compound & case & theory & remark & result \\
\hline
Al$_{2}$SiO$_{5}$ (amorphous) & reaction Si-O + HF → Si-F + H-O of one molecule with one Si-O bond, TS structure for a 1.63 Å scissile bond chosen as representative, where the attacked silicon has 4 O ligands and the leaving oxygen binds 2 Si at 170° to the bond & r2SCAN+rVV10 & a learned potential made the glass; other bonds change too; the highest of 2 saddles & distance from the attacked Si to the leaving O 2.18 Å; distance from the attacked Si to the molecule's F 1.69 Å; distance from the molecule's F to the transferred H 1.67 Å; distance from the leaving O to the transferred H 0.98 Å \\
densified a-SiO$_{2}$ & reaction Si-O + H2O → Si-OH + H-O of one molecule with one Si-O bond, single typical site, bond length 1.62 Å, target Si coordination: 4 O, leaving O coordination: 2 Si, bond angle at O: 137°, evaluated for the reaction product & r2SCAN+rVV10 & the glass is a bond-switching model; other bonds change too; the attacked bond doesn't fully break & distance from the attacked Si to the leaving O 1.94 Å; distance from the attacked Si to the molecule's O 1.72 Å; distance from the molecule's O to the transferred H 3.12 Å; distance from the leaving O to the transferred H 0.97 Å \\
Si$_{22}$C$_{22}$O$_{33}$H$_{66}$ supercell representing low-k OSG (SiCOH) with one terminal methyl per Si & reaction Si-O + HBr → Si-Br + H-O of one molecule with one Si-O bond, at one 1.65 Å bond picked for a low product, with the attacked Si bonded to 3 O and 1 C, and the leaving O to 2 Si at an angle of 128° to the bond, with the molecule beside it, before it reacts & r2SCAN+rVV10 & the glass is a bond-switching model & distance from the attacked Si to the leaving O 1.65 Å; distance from the attacked Si to the molecule's Br 4.31 Å; distance from the molecule's Br to the transferred H 1.43 Å; distance from the leaving O to the transferred H 4.80 Å \\
phosphosilicate glass with one P to eight Si (modelled as Si32P4O74) & reaction Si-O + HF → Si-F + H-O of one molecule with one Si-O bond, at one 1.6 Å bond picked as typical, with the attacked Si bonded to 4 O, and the leaving O to 2 Si at an angle of 156° to the bond, with the molecule beside it, before it reacts & r2SCAN+rVV10 & the glass is a bond-switching model & distance from the attacked Si to the leaving O 1.60 Å; distance from the attacked Si to the molecule's F 3.32 Å; distance from the molecule's F to the transferred H 0.95 Å; distance from the leaving O to the transferred H 3.58 Å \\
Si$_{4}$O$_{5}$N$_{2}$ (amorphous) & reaction Si-O + NH3 → Si-NH2 + H-O of one molecule with one Si-O bond, local environment of one bond selected as typical: 1.61 Å long, 3 O and 1 N on the attacked Si, 2 Si on the outgoing O, whose other bond lies at 131° to it, in the pre-reaction complex & r2SCAN+rVV10 & a learned potential made the glass & distance from the attacked Si to the leaving O 1.65 Å; distance from the attacked Si to the molecule's N 1.86 Å; distance from the molecule's N to the transferred H 1.02 Å; distance from the leaving O to the transferred H 2.69 Å \\
amorphous La2Si2O7 & reaction Si-O + H2O → Si-OH + H-O of one molecule with one Si-O bond, at one 1.59 Å bond picked as typical, with the attacked Si bonded to 4 O, and the leaving O to 1 Si and 2 La at angles of 95° and 119° to the bond, in the product & r2SCAN+rVV10 & a learned potential made the glass; other bonds change too; the attacked bond doesn't fully break & distance from the attacked Si to the leaving O 1.70 Å; distance from the attacked Si to the molecule's O 1.78 Å; distance from the molecule's O to the transferred H 2.78 Å; distance from the leaving O to the transferred H 0.99 Å \\
porous carbon-doped oxide (SiCOH) with a methyl-to-silicon ratio of 2:3 (Si$_{27}$C$_{18}$O$_{45}$H$_{54}$ supercell) & reaction Si-O + H2O → Si-OH + H-O of one molecule with one Si-O bond, in the final state after cleaving one typical 1.63 Å bond of a 134° Si–O–Si bridge, attacked Si center with 3 O and 1 C ligands, leaving O linked to 2 Si & r2SCAN+rVV10 & the glass is a bond-switching model & distance from the attacked Si to the leaving O 3.54 Å; distance from the attacked Si to the molecule's O 1.61 Å; distance from the molecule's O to the transferred H 3.05 Å; distance from the leaving O to the transferred H 0.97 Å \\
organosilicate glass (SiCOH) with one methyl group to three Si (modelled as Si30C10O55H30) & reaction Si-O + H2 → Si-H + H-O of one molecule with one Si-O bond, at one 1.61 Å bond picked as typical, with the attacked Si bonded to 4 O, and the leaving O to 2 Si at an angle of 132° to the bond, in the product & r2SCAN+rVV10 & the glass is a bond-switching model & distance from the attacked Si to the leaving O 3.43 Å; distance from the attacked Si to the molecule's attacking H 1.44 Å; distance from the molecule's attacking H to the transferred H 1.99 Å; distance from the leaving O to the transferred H 0.97 Å \\
OSG network (SiCOH) of composition Si$_{32}$C$_{16}$O$_{48}$H$_{32}$ whose bridging units are 25% CH$_{2}$ & reaction Si-O + NH3 → Si-NH2 + H-O of one molecule with one Si-O bond, TS, one typical site with d(Si–O) = 1.64 Å and ∠Si–O–Si = 131° before reaction, attacked Si bound to 2 O + 2 C, leaving O to 2 Si & r2SCAN+rVV10 & the glass is a bond-switching model & distance from the attacked Si to the leaving O 2.10 Å; distance from the attacked Si to the molecule's N 1.82 Å; distance from the molecule's N to the transferred H 2.02 Å; distance from the leaving O to the transferred H 0.98 Å \\
amorphous SiO$_{2}$ (OH/Si = 1/6, modeled as Si$_{36}$O$_{75}$H$_{6}$) & reaction Si-O + H2O → Si-OH + H-O of one molecule with one Si-O bond, single site picked for low TS energy, d(Si–O) = 1.63 Å, attacked Si coordination 4 O, leaving O coordination 2 Si, ∠Si–O–Si = 138°, results for the product & r2SCAN+rVV10 & the glass is a bond-switching model & distance from the attacked Si to the leaving O 2.63 Å; distance from the attacked Si to the molecule's O 1.65 Å; distance from the molecule's O to the transferred H 1.65 Å; distance from the leaving O to the transferred H 0.98 Å \\
non-crystalline SiOₓ of composition x = 1.5 (Si$_{44}$O$_{66}$ cell) & reaction Si-O + H2O → Si-OH + H-O of one molecule with one Si-O bond, at one 1.63 Å bond picked for a low product, with the attacked Si bonded to 4 O, and the leaving O to 2 Si at an angle of 153° to the bond, with the molecule beside it, before it reacts & r2SCAN+rVV10 & the glass is a bond-switching model & distance from the attacked Si to the leaving O 1.62 Å; distance from the attacked Si to the molecule's O 3.35 Å; distance from the molecule's O to the transferred H 0.97 Å; distance from the leaving O to the transferred H 2.70 Å \\
borophosphosilicate glass with three B and two P to 14 Si (modelled as Si28B6P4O75) & reaction Si-O + NH3 → Si-NH2 + H-O of one molecule with one Si-O bond, at one 1.65 Å bond picked for a low product, with the attacked Si bonded to 4 O, and the leaving O to 1 P and 1 Si at an angle of 137° to the bond, at the transition state & r2SCAN+rVV10 & the glass is a bond-switching model & distance from the attacked Si to the leaving O 2.55 Å; distance from the attacked Si to the molecule's N 1.79 Å; distance from the molecule's N to the transferred H 1.03 Å; distance from the leaving O to the transferred H 1.75 Å \\